Calculated properties

amorphous In-Ga-Zn oxide (In:Ga:Zn = 1:3:2), O atom (bonded to 1 In and 2 Ga; 2.48 Å from the defect) at an O vacancy holding one H (charge -1; as H on metal; the missing O was bonded to 1 In, 1 Ga and 2 Zn; nearest metals Zn at 1.4 Å, Ga at 1.6 Å, Zn at 2.3 Å, In at 2.4 Å and Ga at 3.4 Å)
functional: r²SCAN
remark: such values missed their lab check; a learned potential made the glass; it may ionize in a larger cell; metals trap two of the electrons, and in HSE06 such forms are almost never as stable as charge +1
C_Q (e²qQ/h) of ¹⁷O: 4.74 MHz
η (EFG): 0.84

a-InGaZnO4 (cooling rate 270 K/ps), 13 O atoms (those within 4 Å of the defect) at an O vacancy (charge 0; the missing O was bonded to 1 In, 1 Ga and 2 Zn; nearest metals Zn at 1.8 Å, Ga at 1.9 Å, In at 2.0 Å, Zn at 2.5 Å and Zn at 3.7 Å)
functional: r²SCAN
remark: not checked against measurements; a learned potential made the glass
initial-state contribution to the mean oxygen 1s binding-energy shift from the same atoms in the absence of the defect: 0.06 eV

otherwise H-terminated Si(110), band of the umbrella of GeH3 bonded to Si (one mode per cell) at the reacting site after the step GeH4(g) → GeH3* + H* (at two bonded surface atoms (bare Si and bare Si)), 1.3 nm² per periodic cell
functional: r²SCAN+rVV10
remark: the product may have lower forms
wave number (harmonic): 785 1/cm
harmonic frequency ω of the deuterated analog (D for H): 563 1/cm

OH-terminated amorphous HfO2 (6.7 OH nm⁻²), reaction O-H* + Ru(EtCp)2 → O-Ru(EtCp)* + EtCpH (Ru(EtCp)2 = bis(ethylcyclopentadienyl)ruthenium) at a full inhibitor layer of acetylacetone (enol) (bound by Hacac + OH* → C5H7O2* + H2O; 3.3 per nm²), less one molecule per cell,, in-plane cell area 1.19 nm²
functional: rev-vdW-DF2//r²SCAN+rVV10
remark: not checked against measurements; a higher saddle may lie on the way; crowded by its periodic images; from a constrained structure, not a true saddle; one patch of a glass that a learned potential made
transition-state energy relative to the adsorbed state: 3.19 eV

bare (100) face of TiN
functional: RPBE on r²SCAN+rVV10 geometries
vacuum work function: 2.6 eV

Cu2O(100) surface bearing 5.6 bridging OH groups per nm², representing the native oxide of copper, reaction O-H* + Ru(chd)(CO)3 → O-Ru(CO)3(chd·H)* (Ru(chd)(CO)3 = tricarbonyl(1,3-cyclohexadiene)ruthenium), in-plane cell area 1.43 nm²
functional: r²SCAN+rVV10
remark: not checked against measurements
energy of the adsorbed products relative to the separated reactants: -0.32 eV

the gas-phase dissociative ionization e⁻ + Se(SiH3)Cl → SeCl⁺ + SiH3 + 2 e⁻
functional: r²SCAN-D4//ωB97X-D3(BJ)
remark: not checked against measurements
Eth (thermochemical, 0 K): 12.08 eV

the second intermediate in the aqueous cleavage of the Si-Ge bond of Si(GeH3)(OH)2-GeH3 (a cluster model of SiGe) by HF with acetic acid, 3 further explicit waters, etchant at 1 mol/L, its parts already together, associative path; at this point: with the bond broken and a new group on the center
functional: ωB97M-V/SMD//B3LYP-D4
IAO charge on the central Si atom: 1.61 e
partial charge on the leaving germanium from intrinsic atomic orbital analysis: -0.32 e
Wiberg index of the Si–F bond just formed: 0.61

bare (110) face of RuAl, surface Al atom (bonded to 6 Ru and Al, and to N of the adsorbate; level with the adsorbate-free surface's top heavy atom) beside reacted NF3 (split into N (on Al and Ru) and 3 × F (on Al and Ru)), surface coverage 1.00 nm⁻²
functional: r²SCAN ΔSCF on r²SCAN+rVV10 geometries
remark: its lab check passed, but had no case like this; its calibration, in a metal, may not carry over; other products may be lower
Al 2p3/2 BE (vs. EF, one-point calibration to experiment): 72.22 eV

layered hexagonal (held flat) ZnO with Li on 4.17% of the cation sites and Ga on 4.17% of the cation sites, stress-free, one quasi-random Zn44Li2Ga2O48 cell
functional: r²SCAN
remark: the same calculation in HSE06 missed its lab check
calculated VBM–CBM gap (counting any defect levels): 1.4 eV

polar orthorhombic (Pca21) Hf0.5Zr0.5O2 with Ga on 3.12% of the cation sites and Ta on 3.12% of the cation sites, stress-free, one quasi-random Hf15Zr15GaTaO64 cell
functional: r²SCAN
remark: not checked against measurements
unit-cell edge length a: 5.269 Å
unit-cell dimension along the b axis: 5.038 Å
c-axis lattice parameter: 5.070 Å

amorphous SiO2 with 4.1 OH per nm², tetrakis(ethylmethylamido)hafnium adsorbed on a full inhibitor layer of butylphosphonic acid (bound by BuPO3H2 + OH* → PC4H10O3* + H2O; 3.4 per nm²), 1.45 nm² cell
functional: transition-state theory on optB88-vdW//r²SCAN+rVV10
remark: not checked against measurements; one patch of a glass that a learned potential made; the slab has a lower form; with estimated vibrations
Arrhenius E_des for intact molecular desorption at 250 °C: 1.27 eV
log10[k_des,mol (s⁻¹)] at 150 °C: 5.3
log10[k_des,mol (s⁻¹)] at 250 °C: 8.2
log10[k_des,mol (s⁻¹)] at 350 °C: 10.2

the gas-phase dissociative ionization e⁻ + Y(vinyl)Cl2 → Y(vinyl)Cl⁺ + Cl + 2 e⁻
functional: ωB97M-V//ωB97X-D3(BJ)
remark: not checked against measurements
Eth (thermochemical, 0 K): 11.33 eV

AlN, Os_Al, charge +1, atom: N with 3 Al at 1.91 Å and 1 Os at 1.96 Å, 2.0 Å from the defect
functional: HSE06 ΔSCF on r²SCAN geometries
remark: such values missed their lab check
N 1s XPS chemical shift relative to the defect-free host: 1.12 eV

ZrN [Fm-3m], Al migration by the vacancy mechanism, on N's site, paired with a vacancy of N
functional: r²SCAN
remark: this method missed its lab check
extrinsic diffusion activation energy (fixed vacancy concentration): 2.32 eV

4H-SiC, Au_Si, at the 2b Wyckoff position with 4 C nearest neighbours, average distance 1.89 Å
functional: HSE
remark: spin-orbit coupling matters here, and is left out; less sure for a partly filled d or f shell; the host's gap may be too narrow
(0/+) CTL above the VBM: 0.50 eV
(0/+) CTL below the CBM: 2.64 eV
(−/0) CTL above the VBM: 1.53 eV
(−/0) CTL below the CBM: 1.61 eV
(2−/−) CTL above the VBM: 2.17 eV
(2−/−) CTL below the CBM: 0.97 eV

Mo [Im-3m], Ti-O pair (Ti on Mo's site and interstitial O), 108-site supercell, 1.87 Å apart, sharing 4 host neighbours, O beside 5 Mo
functional: r²SCAN
change in total relaxation volume on association of the two defects: -1.0 Å3
maximum displacement d_max of the host atoms: 0.31 Å
QTAIM atomic charge q(Ti): 1.25 e
d_min(Ti-Mo): 2.61 Å
off-centre shift of titanium relative to its lattice site: 0.35 Å
QTAIM atomic charge q(O): -1.29 e

gas-phase reaction BCl2(OSiMe3) → BCl2 + OSiMe3
functional: a collision-limit estimate on ωB97M(2)//PBE0-D3(BJ)
remark: not checked against measurements
log10 of an upper bound on the high-pressure rate constant in s⁻¹ at 200 °C: -50.4
log10 of an upper bound on the high-pressure rate constant in s⁻¹ at 300 °C: -38.1
log10 of an upper bound on the high-pressure rate constant in s⁻¹ at 400 °C: -29.5

an O vacancy with added F near the interface of amorphous Al2O3 on amorphous InGaZnO4, 1.5 Å into the amorphous InGaZnO4 from interface 1
functional: HSE
remark: one site in one model; a nearby site is lower; a lower state of another sort isn't counted; a lower structure may be missing; not checked against measurements
Eb(F) at EF = EV of a-InGaZnO4 (vs. free F atom, Eb > 0 means bound): 2.96 eV
binding energy of F relative to a free F atom (positive if bound), Fermi level at midgap of amorphous InGaZnO4: 4.27 eV
binding energy of F relative to a free F atom (positive if bound), Fermi level at the CBM of amorphous InGaZnO4: 5.58 eV

amorphous In-Ga-Zn oxide (In:Ga:Zn = 2:2:1), Zn atom (bonded to 4 O at 1.94 to 2.07 Å), defect-free, quenched sample 4
functional: r²SCAN with semicore states
remark: such values missed their lab check; a learned potential made the glass
⁶⁷Zn NQCC (C_Q): 15.0 MHz

free-standing wurtzite (P6_3mc) ZnO(11-20) slab with 10 cation layers, double-sided HCl adsorption, 1 per side per 29 Å² cell
functional: PBEsol on r²SCAN+rVV10 geometries
remark: not checked against measurements
surface formation energy (mean of both faces, relative to the crystal and free HCl at 0 K): 0.1 J/m^2
total energy referenced to the bulk P63mc wurtzite crystal and isolated HCl molecules (T = 0 K): 16.3 meV per cation
energy of adsorption on the initially bare film, per HCl (negative when energetically favoured): -1.737 eV

BPSG dielectric containing three boron and two phosphorus atoms per 14 silicon atoms (represented by Si28B6P4O75), reaction P=O + H2O → P(OH)-OH of one molecule with one P=O bond, avg. over 3 typical bond sites
functional: r²SCAN on r²SCAN+rVV10 geometries
remark: the same calculation in r2SCAN+rVV10 missed its lab check on reaction energies; the glass is a bond-switching model
ΔrE relative to the infinitely separated molecule and glass, negative if exoergic: 0.13 eV

amorphous In-Ga-Zn oxide (In:Ga:Zn = 1:1:4), Zn atom (bonded to 4 O; 3.97 Å from the defect) at an O vacancy holding one H (charge -1; as H on metal; the missing O was bonded to 1 In, 1 Ga and 2 Zn; nearest metals Zn at 1.6 Å, In at 1.6 Å, Zn at 2.1 Å, Zn at 2.4 Å and Ga at 2.9 Å)
functional: HSE06 on r²SCAN geometries
remark: such values missed their lab check; a learned potential made the glass; it may ionize in a larger cell; metals trap two of the electrons, and in HSE06 such forms are almost never as stable as charge +1; the sign means little, as η is near 1
⁶⁷Zn NQCC (C_Q): -31.9 MHz

gas-phase dissociative ionization e⁻ + HfH(NMe2) → Hf(NMe2)⁺ + H + 2 e⁻
functional: PBE0-D3(BJ)//ωB97X-D3(BJ)
remark: not checked against measurements; the spin-orbit correction may lower a closed shell slightly too much
Eth (thermochemical, 0 K): 8.75 eV

pre-reaction complex of the gas-phase insertion SiH2I2 + SiH2 → SiH2ISiH2I, spin singlet
functional: PW6B95-D3(BJ)//ωB97X-D3(BJ)
remark: not checked against measurements
ΔH(298 K) relative to separated reactants: -92.6 kJ/mol

(2×2)-O/Ru(0001) (0.25 ML, hcp hollow), C atom (bonded to H and 2 C) of intact adsorbed Pt(MeCp)Me3, surface coverage 0.99 nm⁻²
functional: PBEsol ΔSCF on r²SCAN+rVV10 geometries
remark: not checked against measurements; partly dissociated, with a bond stretched by over 18%
core-level C 1s binding-energy shift (relative to C bonded to H, 2 C and Pt in gaseous Pt(MeCp)Me3, 1.42, 1.43 and 2.33 Å from its heavy neighbours, after adding the adsorbate-free surface's work function): -1.44 eV

the gas-phase dissociation SeOCl2 → SeCl2 + O
functional: ωB97M-V//ωB97X-D3(BJ)
remark: not checked against measurements
bond cleavage energy at 0 K: 3.54 eV

the Σ37 (750)[001] symmetric tilt grain boundary in fcc Al
functional: GGA-PBEsol
remark: the same calculation in r2SCAN missed its lab check
excess energy of the grain boundary per unit area: 0.493 J/m^2

O + Cr system (two neutral atoms in free space), putative electronic ground state
functional: scalar-relativistic r²SCAN
energy of the highest occupied orbital at an internuclear distance of 0.4 Å: -4.11 eV
energy of the highest occupied orbital at an internuclear distance of 0.45 Å: -4.07 eV
energy of the highest occupied orbital at an internuclear distance of 0.5 Å: -3.09 eV
energy of the highest occupied orbital at an internuclear distance of 0.6 Å: -3.12 eV
energy of the highest occupied orbital at an internuclear distance of 0.7 Å: -3.05 eV
energy of the highest occupied orbital at an internuclear distance of 0.8 Å: -3.10 eV

L10 PdZn, no grain boundaries, completely diffuse surface scattering, orientation average
functional: RPBE + a Boltzmann size-effect model
remark: not checked against measurements; its bulk resistivity comes from a calculation that missed its lab check
295 K resistivity of a 5 nm-thick film: 16.3 μΩ-cm
295 K resistivity of a 10 nm-thick film: 10.8 μΩ-cm
295 K resistivity of a 20 nm-thick film: 7.75 μΩ-cm
295 K resistivity of a 50 nm-thick film: 5.76 μΩ-cm

HfZrO4 [Pc], Al on Hf's site next to F on O's site, an ordered alloy, in its lowest form at each charge
functional: HSE
remark: not checked against measurements
P_min (q = -2, EF at VBM), lowest principal value of the elastic dipole tensor Pij (P > 0 for expansion): 0.8 eV
middle principal elastic dipole moment at charge -2, Fermi level at VBM (sign convention: positive expands the crystal): 3.9 eV
P_max(q = -2, EF = E_VBM), largest eigenvalue of the elastic dipole tensor (positive = expansion): 9.9 eV

gas-phase GeHF2Cl fragmenting into GeF2Cl and atomic hydrogen
functional: PBE0-D3(BJ)//ωB97X-D3(BJ)
remark: not checked against measurements
bond cleavage energy at 0 K: 3.35 eV